Calculated properties

HSE06 run on M-type LuTaO4 finished: computed direct gap Eg^dir = 5.91 eV, D_calc = 9.78 g/cc, energy relative to the most stable decomposition products = 8 meV/atom; vs experiment: LuTaO4 (phase not stated): density 9.75 g/cm³
HSE06 run on Zn2AuGaTe4 (I-42m) finished: computed direct gap Eg^dir = 1.32 eV
r2SCAN+U run on PbNi2F6 (P-31m) finished: computed direct gap Eg^dir = 4.66 eV
r²SCAN run on NaRuO3 (Cmcm, No. 63) finished: computed direct gap Eg^dir = 0.21 eV